First-principles data

formula & symmetry & functional & formation energy [eV/atom] \\
\hline
huntite-type B4Fe3GdO12 & - & BEEF-vdW & -2.12 \\
FePb4S14Sb6 & P21/c & DFT-r2SCAN & -0.44 \\